First-principles data

With r²SCAN+rVV10, we obtain for CsLiMgS2 in I-4m2 an ab-plane hole mass of 2.3 m_e and a mh* along c of 1.8 m_e. With r²SCAN, we obtain for LaYPdSe3 in P21/m a hole mass along the b-axis of 0.68 m_e, a m* of holes at 5° from the a-axis of 1.8 m_e and a hole effective mass mh* at 5° from the (001) normal of 12 m_e. With r²SCAN+rVV10, we obtain for Ba5Sb8S17 in C2/c a m* of holes at 9° from the a-axis of 1.2 m_e, a hole mass along the b-axis of 3.0 m_e and a hole effective mass mh* at 9° from the (001) normal of 8.4 m_e. With r²SCAN+rVV10, we obtain for BaCaMgBi2 in Cmc21 a mh* along c of 0.11 m_e, a hole mass along the b-axis of 0.66 m_e and an a-axis hole effective mass of 0.73 m_e. Calculations on C20H12ClFO2S in P-1 with r²SCAN+rVV10 yield a hole effective mass mh* at 6° to the [10−1] axis of 1.0 m_e, a hole effective mass mh* at 10° to the [101] axis of 3.0 m_e and a hole mass 2° off the (010) normal of 24 m_e. Calculations on C11H14BrNO2 in P-1 with r²SCAN+rVV10 yield a hole effective mass mh* at 18° to the [1−1−1] axis of 3.3 m_e, a hole effective mass mh* at 15° to the [1−11] axis of 8.5 m_e and a hole effective mass mh* at 9° to the [110] axis of 30 m_e. With r²SCAN+rVV10, we obtain for NbTeBr3 in P2/c a m* of holes at 7° from the a-axis of 1.2 m_e, a hole effective mass mh* at 7° from the (001) normal of 1.9 m_e and a hole mass along the b-axis of 48 m_e. With r²SCAN+rVV10, we obtain for LiAg2SbSe4 in I-4 an ab-plane hole mass of 0.88 m_e and a mh* along c of 0.55 m_e. Calculations on Co6OF11 in Amm2 with r²SCAN+U yield an a-axis hole effective mass of 3.2 m_e and a mh* along c of 28 m_e. With r²SCAN, we obtain for CaSnTeO6 in P312 an ab-plane hole mass of 8.8 m_e and a mh* along c of 3.1 m_e. Calculations on SrAsO3 in Cm with r²SCAN yield a mh* along c of 1.1 m_e. With r²SCAN+rVV10, we obtain for PaIBr in C2/m a mh* along c of 1.9 m_e, a hole mass along the b-axis of 2.3 m_e and a mh* (⊥ bc plane) of 4.2 m_e. With r²SCAN, we obtain for CsH2BrF8 in C2/m a hole mass along the b-axis of 3.5 m_e and a m* of holes at 7° from the a-axis of 43 m_e. With r²SCAN, we obtain for Ag2ZrF6 in C2/c a hole effective mass mh* at 4° to the [101] axis of 4.8 m_e and a hole mass along the b-axis of 6.6 m_e. Calculations on Tl5MnBr8 in C2 with r²SCAN+U+rVV10 yield an a-axis hole effective mass of 1.1 m_e and a hole mass along the b-axis of 19 m_e. Calculations on TaBr2Cl2 in Immm with r²SCAN+rVV10 yield an a-axis hole effective mass of 10 m_e.